First-principles data

DFT-PBEsol predicts that a neutral Zn vacancy defect (Vac_Zn) in CsZnAs (P-6m2, No. 187) (calculated in a cell of 36 atoms) (remark: doubtful) has a total magnetization of the cell of 0.497 μB and a highest spin moment of any atom of 0.051 μB.
optPBE-vdW gives an Y substitutional on Hf (Y_Hf) (site 1 of 2) in BaSr2Hf3O9 (P4/mmm, No. 123) (1 out of 6) (remark: doubtful) a total magnetization of the cell of 0.323 μB and a highest spin moment of any atom of 0.029 μB.
r2SCAN+D3(BJ) gives an As substitutional on S (As_S) (site 4 of 6) in ZrSn3S6Se2 (P3m1, No. 156) (1 out of 18) a total magnetization of the cell of 1 μB and a highest spin moment of any atom of 0.391 μB.
r2SCAN+rVV10 gives a neutral Sr vacancy defect (Vac_Sr) (10-fold site) in Sr3Cr2O8 (C2, No. 5) (calculated in a cell of 26 atoms) a total magnetization of the cell of 2 μB and a highest spin moment of any atom of 0.874 μB.
WC gives a B substitutional on N (B_N) (next to 3 Ta and 3 V) in Ta2NbVN4 (P-6m2, No. 187) (1 out of 16) (remark: doubtful) a total magnetization of the cell of 0.212 μB and a highest spin moment of any atom of 0.059 μB.
DFT-r2SCAN gives a neutral Ga vacancy defect (Vac_Ga) (site 3 of 3) in Ga3Al2N4P (Cm, No. 8) (calculated in a cell of 30 atoms) a total magnetization of the cell of 1 μB.
DFT (LDA) gives neutral interstitial As (As_i) in ordered AlP0.25As0.75 (Pm, No. 6) (calculated in a cell of 32 atoms) (remark: doubtful) a total magnetization of the cell of 0.297 μB and a highest spin moment of any atom of 0.104 μB.
TASK gives a P substitutional on S (P_S) in LiLuS2 (R-3m, No. 166) (1 out of 14) a total magnetization of the cell of 0.997 μB and a highest spin moment of any atom of 0.333 μB.
DFT-PBEsol predicts that neutral interstitial I (I_i) in Li2TlI3 (P-4m2, No. 115) (calculated in a cell of 48 atoms) has a total magnetization of the cell of 0.999 μB and a highest spin moment of any atom of 0.258 μB.
DFT-PBEsol predicts that Ag substituting for Cd (site 3 of 4) in MgCd4ZnTe6 (P3m1) (1 in 12) (remark: doubtful) has a total magnetization of the cell of 0.283 μB and a highest spin moment of any atom of 0.033 μB.
DFT-r2SCAN gives As substituting for Se (site 4 of 6) in MgCd3Zn2Se6 (Cm) (1 in 18) a total magnetization of the cell of 0.998 μB and a highest spin moment of any atom of 0.235 μB.
DD-r2SCANH gives neutral Ir on the Mn site (Ir_Mn) in TiMnIrSn (F-43m, No. 216) (calculated in a cell of 32 atoms) (remark: doubtful) a total magnetization of the cell of 2 μB.
DFT-HSE06 gives an In substitutional on Sn (In_Sn) (site 2 of 4) in ordered PbSn2Se2.5Te0.5 (P3m1, No. 156) (1 out of 12) (remark: doubtful) a total magnetization of the cell of 0.999 μB and a highest spin moment of any atom of 0.023 μB.
TASK gives W substituting for Hf in cotunnite HfO2 (Pnma) (1 in 8) a total magnetization of the cell of 1.998 μB and a highest spin moment of any atom of 1.615 μB.
r2SCAN+D3(BJ)-ATM predicts that neutral Rh on the Sc site (Rh_Sc) in ScRh3C (Pm-3m, No. 221) (calculated in a cell of 35 atoms) (remark: doubtful: the moment doesn't fit the electron count, so bands are partly filled on this k-mesh) has a total magnetization of the cell of 2.514 μB and a highest spin moment of any atom of 1.510 μB.
DFT-PBEsol gives a Cl substitutional on O (Cl_O) (site 2 of 3) in monoclinic double perovskite Sr2ScNbO6 (1 out of 24) (remark: doubtful) a total magnetization of the cell of 0.086 μB and a highest spin moment of any atom of 0.014 μB.
DFT-PBEsol gives a neutral O interstitial (O_i) in KAgSiF6 (P312, No. 149) (calculated in a cell of 27 atoms) a total magnetization of the cell of 2 μB and a highest spin moment of any atom of 0.942 μB.
rVV10 gives a neutral O vacancy defect (Vac_O) (site 5 of 5) in H4MnPO5F (P-1, No. 2) (calculated in a cell of 24 atoms) a total magnetization of the cell of 10 μB and a highest spin moment of any atom of 4.340 μB.
vdW-DF-cx gives Cl substituting for O (2-fold site) in KLiSO4 (P63) (1 in 24) a total magnetization of the cell of 1 μB and a highest spin moment of any atom of 0.363 μB.
DFT-r2SCAN predicts that a Te substitutional on I (Te_I) (site 1 of 4) in NaCa2TlI6 (Amm2, No. 38) (1 out of 18) has a total magnetization of the cell of 1.002 μB and a highest spin moment of any atom of 0.435 μB.
r2SCAN+D3(BJ)-ATM gives a Si substitutional on P (Si_P) (next to 2 Al and 2 B) in Al3BP3As (Pmm2, No. 25) (1 out of 12) a total magnetization of the cell of 1 μB and a highest spin moment of any atom of 0.141 μB.
N12 predicts that a P substitutional on S (P_S) in Y2S2Se (Immm, No. 71) (1 out of 14) has a total magnetization of the cell of 0.999 μB and a highest spin moment of any atom of 0.257 μB.
r2SCAN+D3(BJ) predicts that F substituting for O (2-fold site) in CaP2O4H4 (C2/c) (1 in 16) has a total magnetization of the cell of 1 μB and a highest spin moment of any atom of 0.103 μB.
DFT-PBEsol predicts that a Mn substitutional on Cu (Mn_Cu) in Cu2TlAlSe4 (I-42m, No. 121) (1 out of 8) (remark: doubtful: the moment doesn't fit the electron count, so bands are partly filled on this k-mesh) has a total magnetization of the cell of 4.52 μB and a highest spin moment of any atom of 4.068 μB.